First-principles data

We ran TASK on r2SCAN geometries on SiGe (F-43m) with Al on 3.12% of the Si sites (7.3×10²⁰ cm⁻³) (ordered alloy, periodic array of neutral dopants, at the undoped r2SCAN lattice, no spin-orbit coupling) (remark: the same calculation in HSE06 missed its lab check) and found that its hole Drude effective mass is 0.298 m₀ and its unscreened plasma frequency is 1.84 eV.
When CH3CHCH2 on Ru(10-11) is calculated with optB88-vdW//rev-vdW-DF2 (remark: the same calculation in rev-vdW-DF2 missed its lab check), the E_ad (negative = bound) is -1.52 eV and the ΔE_form (ref. CH4(g) and H2(g)) is 1.28 eV.
We ran PBEsol ΔSCF on r2SCAN+rVV10 geometries on a C atom (in C2H6Ga; bonded to 3 H and Ga; one of 2 alike) of reacted GaMe3 (split into C2H6Ga (on Al) and CH3 (on Al)) on bare (111)-oriented aluminum surface (adsorbate coverage of 0.91 per nm²) (remark: its lab check passed, but had no case like this; other products may be lower) and found that its Fermi-referenced C 1s XPS binding energy calibrated to a single measured peak is 283.53 eV.
We ran optB88-vdW//rev-vdW-DF2 on the surface reaction MoO(NH)(ads) → MoON(ads) + H(ads) on the Mo/N-terminated (001) plane of β-Mo2N (remark: this method puts whole depositions too far uphill) and found that its reaction energy relative to isolated adsorbed species, without coadsorbate interactions is 0.58 eV.
When an O atom (bonded to 1 In and 2 Ga; 2.92 Å from the defect) at interstitial H (charge -1; as H on metal; nearest metals Ga at 1.7 Å, In at 2.3 Å, Ga at 2.5 Å, Ga at 2.6 Å and Zn at 3.1 Å) in amorphous InGaZnO4 (cooled at 270 K/ps) is calculated with r²SCAN (remark: not checked against measurements; a learned potential made the glass; usually not the lowest form at this charge; without the cell's charged background, about 0.2 eV higher per unit of positive charge; with the core hole its sign may differ), the initial-state O 1s binding energy relative to the average for oxygen in the defect-free film is 0.01 eV and the defect-induced initial-state shift in the O 1s binding energy of the same atom is 0.13 eV.
When gaseous MoOCl(OH) (name: chloro(hydroxo)oxomolybdenum) is calculated with CCSD(T)//ωB97X-D3(BJ) (remark: not checked against measurements), the vertical IE is 8.86 eV, the adiabatic ionization potential is 8.60 eV, the vertical electron affinity (VEA) is 1.46 eV, the adiabatic electron affinity (AEA) is 1.71 eV and the vertical detachment energy (VDE) of the anion is 1.82 eV.
We ran harmonic transition-state theory on rev-vdW-DF2 on HCO* → CO* + H* on Ni(111) (remark: this method missed its lab check on barriers) and found that its log10(k_f/s⁻¹) at 200 °C is 11.3, its log10(k_f/s⁻¹) at 300 °C is 11.7, its log10(k_f/s⁻¹) at 400 °C is 11.9 and its log10 k_b (s⁻¹ per site, unit coverages) at 300 °C is -0.4.
We ran r²SCAN on Mg_Ga in α-gallium nitride (charge -1, atom: Ga with 4 N at 1.91 to 1.96 Å, 3.2 Å from the defect) and found that its Ga Bader charge q (ground state) is 1.61 e and its change in Ga Bader charge relative to the perfect crystal is 0.00 e.